Calculated properties

Within HSE06 hybrid DFT, cubic Mg2ScPd(110) surface (No. 216) (d_slab = 7.1 Å) is found to have a DOS within ~0.2 eV of E_F of 0.582 states/eV per atom. hexagonal TaSnSe2 (No. 194) was studied in r²SCAN+SOC (remark: doubtful), where its DOS within ~0.2 eV of E_F equals 0.384 states/eV per atom.